1. doubly H-occupied O vacancy in amorphous InGaZnO4, mean over sites: HSE06 (remark: a learned potential made the glass; not checked against measurements) H incorporation energy per atom in the vacancy, referenced to H2 gas, charge 0 when empty and 0 when filled, Fermi level at the CBM (negative is favorable) 0.18 eV, H incorporation energy per atom in the vacancy, referenced to H2 gas, charge +2 when empty and 0 when filled, Fermi level at the CBM (negative is favorable) 0.07 eV